At the r²SCAN+rVV10 level, a C atom (bonded to H, O and 2 C) of intact adsorbed iPrOH on hydroxylated monoclinic HfO2(001), with 7.6 bridging OH per nm² (coverage 0.95 per nm²) shows a d_C-H of 1.09 angstrom, a d_C-O of 1.46 angstrom, a C-C bond distance of 1.51 angstrom and a height above the topmost non-hydrogen atom of the adsorbate-free surface of 2.2 angstrom.